DFT results

Task: estimate the DFT-r2SCAN result for the (100) surface plane of Ba₂SrWO₆ (space group I4/m) (terminated by O over O and Ba₂SrWO₂, from the bulk band edges).
Answer: CBM depth below vacuum 2.46 eV